Formula  Symmetry  experimental value  Theory  Result
rhombohedral ZnSnAs2  R3m  ZnSnAs2 (I-42d): Debye temperature = 266.4 K (calorimetric, extrapolated to 0 K, heat capacity)  r²SCAN+rVV10  average phonon wavenumber 154 cm⁻¹; Debye temperature from the mean phonon frequency 296 K; maximum phonon gap 0 cm⁻¹; ZPE 28.7 meV per atom; specific heat c_v at 298 K 0.283 kJ/(kg K)
2H delafossite CuInO2  -  -  r²SCAN  average phonon frequency of the Cu atoms 160 cm⁻¹; average phonon frequency of the In atoms 172 cm⁻¹; average phonon frequency of the O atoms 455 cm⁻¹